Mn$_2$Nb$_8$O$_7$ (I4/mmm) was studied in r2SCAN meta-GGA, where its crystal density equals 7.62 g/cm^3, its cohesive energy equals 6.37 eV/atom and its electronic density of states at the Fermi level N(E$_F$) equals 0.384 per eV per atom.